{"compound": "CsF2(001)", "space_group": "I4/mmm", "system": "14.2 Å film", "method": "HSE06", "computed E_gap [eV]": 0.84}